r2SCAN predicts that Cu at the [1$\bar{1}$00](11$\bar{2}$2) STGB in hcp Ru (tilt axis [1$\bar{1}$00], boundary plane (11$\bar{2}$2)) (solute at the Ru site with the most free volume, 1 atom per 0.95 nm²) (remark: this method missed its lab check) has a segregation energy relative to a substitutional site in bulk Ru (negative = favorable segregation) of -0.25 eV.